When the reaction B-C + H2O → B-OH + H-C of one molecule with one B-C bond in a-SiBCN containing 8 at.% H (Si<sub>28</sub>B<sub>24</sub>N<sub>54</sub>C<sub>8</sub>H<sub>10</sub> cell) (at one 1.6 Å bond picked as typical, with the attacked B bonded to 2 N and 1 C, and the leaving C to 4 B at angles of 108°, 118° and 119° to the bond, with the molecule beside it, before it reacts) is calculated with r²SCAN+rVV10 (remark: the glass is a bond-switching model), the net Bader charge of the boron atom under attack is 2.16 e, the Bader effective charge of the departing C atom is -2.46 e, the QTAIM charge of the molecule's O atom is -1.25 e and the Bader effective charge of the H atom that undergoes transfer is 0.60 e.